DFT results

triclinic HgB<sub>3</sub>O<sub>5</sub> (space group P-1)
functional: DFT (r2SCAN)
net spin moment: 0.00 Bohr magnetons per atom

trirutile Fe<sub>2</sub>TeO<sub>6</sub>
functional: DFT (r2SCAN)
net spin moment: 0.00 Bohr magnetons per atom

tetragonal Tl<sub>2</sub>HfO<sub>2</sub>F<sub>2</sub> (space group I4/mmm)
functional: hybrid DFT (HSE06)
net spin moment: 0.00 Bohr magnetons per atom

hexagonal Ba<sub>4</sub>Al<sub>5</sub>Ge<sub>3</sub> (barium aluminum germanide) (space group P-6m2)
functional: DFT (r2SCAN)
net spin moment: 0.00 Bohr magnetons per atom